[rVV10] monoclinic Pt2Sn2S6TeSe (space group Cm) (remark: doubtful: it relaxed to a cell whose proportions differ from the given one's by over 8%): formation enthalpy = -0.4 eV atom⁻¹
[r2SCAN+D3(BJ)] trigonal SeAsPO6F2 (space group P3): highest Γ-point phonon frequency of the simulation cell = 1018 cm-1, energy of mixing ΔE_mix (reference states: SeP2O6F2 and SeAs2O6F2, both in space group P-3) = 1.173 meV/atom
[DD-r2SCANH] Y3O4Br (space group P4/mmm): calculated band-gap energy = 3.9 eV
[AM05] ScBiSbInO6 (space group R3), at 6 GPa: calculated smallest direct gap = 2.850 eV
[DFT-PBEsol] tetragonal Al2CO (space group P-4m2): average volume per atom = 11 Å³/atom
[optB88-vdW] orthorhombic intermetallic TaMnIrRh (space group Pmmm): magnetic moment per atom = 0.5 μB per atom
[PET-MAD-S 1.6 (machine-learned potential)] monoclinic SnZrSe2Te2 (space group C2/m): formation enthalpy = -0.8 eV atom⁻¹
[DFT-r2SCAN] orthorhombic LaAl2GaN4 (lanthanum aluminum gallium nitride) (space group Pmm2): formation enthalpy = -1.1 eV atom⁻¹
[DFT-PBEsol] rhombohedral Ge3Sn (space group R-3m): average volume per atom = 26 Å³/atom
[DFT-PBEsol] InBSb2 (space group P-4m2), +2% uniaxial strain along [100] (remark: without LO-TO splitting): highest optical phonon frequency at Γ = 487 cm-1
[HSE12] TiO (space group P-62m), +3% biaxial strain in the (0001) plane: calculated band-gap energy = 0.0 eV
[DFT-PBEsol] Ga3BAsSb2P (space group Pm): lowest zone-centre optic mode frequency (negative when imaginary) = 44.79 cm-1